| Formula | Symmetry | Case | Method | Result |
|---|---|---|---|---|
| InScO3 | Imma | on the lattice of YScO3 | r2SCAN | lowest zone-center optical phonon frequency (negative if imaginary) 42.69 cm⁻¹ |
| Ga₄SSe₃ | P6₃mc, no. 186 | (0001) in-plane biaxial strain of +1.2% | rVV10 | lowest zone-center optical phonon frequency (negative if imaginary) 12.69 cm⁻¹ |
| Nb₃CrC₄ (niobium chromium carbide) | Pm3̄m, no. 221 | (001) in-plane biaxial strain of -2% | r2SCAN | lowest zone-center optical phonon frequency (negative if imaginary) 184.2 cm⁻¹ |
| Sn2PtSe6 | P-31m | - | r²SCAN+rVV10 | lowest zone-center optical phonon frequency (negative if imaginary) 55.79 cm⁻¹ |
| CaPd3ZnAl | P2/m | on the lattice of CaNi3ZnAl | PBEsol | lowest zone-center optical phonon frequency (negative if imaginary) 41.48 cm⁻¹ |
| GeRu₄Si₃Sr₂ | Amm2, no. 38 | pressure: 2.5 GPa | r2SCAN | lowest zone-center optical phonon frequency (negative if imaginary) 122.1 cm⁻¹ |
| VFe₄AlGe₂ (vanadium iron aluminum germanide) | R3̄m, no. 166 | constrained to the VFe₄AlSi₂ lattice | PBEsol | lowest zone-center optical phonon frequency (negative if imaginary) 178.9 cm⁻¹ |
| PdAl₂ intermetallic | Fm3̄m, no. 225 | [110], [001] shear strain component = +6.75% | LDA | lowest zone-center optical phonon frequency (negative if imaginary) 234.6 cm⁻¹ |
| MgLa₂SnO₆ (magnesium lanthanum tin oxide) | R3̄, no. 148 | - | r²SCAN+D3(BJ)-ATM | lowest zone-center optical phonon frequency (negative if imaginary) -28.29 cm⁻¹; ε∞ (isotropic average) 4.281; zero-frequency electronic refractive index (directional average) 2.069; optical birefringence (extraordinary minus ordinary) -0.075 |
| HfZrLi₂ intermetallic | P4mm, no. 99 | - | HSE06 | lowest zone-center optical phonon frequency (negative if imaginary) 144.1 cm⁻¹ |
| YCo₂P₂ (yttrium cobalt phosphide) | I4/mmm, no. 139 | (100) in-plane biaxial strain of -1.6% | r2SCAN | lowest zone-center optical phonon frequency (negative if imaginary) 170.6 cm⁻¹ |
| LuBiV₂O₈ (lutetium bismuth vanadium oxide) | I4̄, no. 82 | - | HSE06 | lowest zone-center optical phonon frequency (negative if imaginary) 64.47 cm⁻¹ |
| L12 Pt3Ag | Pm-3m | - | optB88-vdW | lowest zone-center optical phonon frequency (negative if imaginary) 115.7 cm⁻¹ |
| Hg₃Se₂Te | Pmm2, no. 25 | - | r2SCAN | lowest zone-center optical phonon frequency (negative if imaginary) 12.28 cm⁻¹ |
| Ta₅Pt₂ intermetallic | I4/mmm, no. 139 | - | r2SCAN | lowest zone-center optical phonon frequency (negative if imaginary) 65.79 cm⁻¹ |
| NaLiCdO₂ (sodium lithium cadmium oxide) | P3m1, no. 156 | (112̄0) in-plane biaxial strain of -3% | r2SCAN | lowest zone-center optical phonon frequency (negative if imaginary) 123.0 cm⁻¹; ε∞ (isotropic average) 3.863; zero-frequency electronic refractive index (directional average) 1.965 |
| ZnIn₆SnN₈ (zinc indium tin nitride) | P4̄2m, no. 111 | - | PET-OMat-S (machine-learned potential) | lowest zone-center optical phonon frequency (negative if imaginary) 89.02 cm⁻¹; lattice thermal conductivity (κxx + κyy + κzz)/3 at room temperature 39.93 W m-1 K-1; κL perpendicular to c at room temperature 40.48 W m-1 K-1; c-axis phonon thermal conductivity κph at room temperature 38.83 W m-1 K-1; isotopically pure lattice thermal conductivity κ_pure at room temperature, averaged over x, y and z 41.44 W m-1 K-1 |
| chalcopyrite CdGeP₂ | I4̄2d, no. 122 | uniaxial strain ε = -1% along [001] | PET-OMat-S (machine-learned potential) | lowest zone-center optical phonon frequency (negative if imaginary) 62.45 cm⁻¹ |
| Ca2Au2PSb | P3m1 | at 1 GPa | PBEsol | lowest zone-center optical phonon frequency (negative if imaginary) 56.71 cm⁻¹ |
| C₆MoSi₅ | P3m1, no. 156 | - | PET-MAD-S 1.6 (machine-learned potential) | lowest zone-center optical phonon frequency (negative if imaginary) 99.82 cm⁻¹ |
| HgSc2Se4 | P-42m | on the lattice of HgGa2Se4 | PBEsol | lowest zone-center optical phonon frequency (negative if imaginary) 16.36 cm⁻¹ |
| H₂LuO₂Y | P4̄m2, no. 115 | - | PBEsol | lowest zone-center optical phonon frequency (negative if imaginary) 90.06 cm⁻¹; ε∞ (isotropic average) 5.022; zero-frequency electronic refractive index (directional average) 2.241; optical birefringence (extraordinary minus ordinary) 0.000 |
| TaV₂Mo₅ intermetallic | I4/mmm, no. 139 | - | PET-OMat-S (machine-learned potential) | lowest zone-center optical phonon frequency (negative if imaginary) 149.5 cm⁻¹ |
| Ge₂HfO₈Pb | Pmmm, no. 47 | - | r2SCAN | lowest zone-center optical phonon frequency (negative if imaginary) 73.12 cm⁻¹ |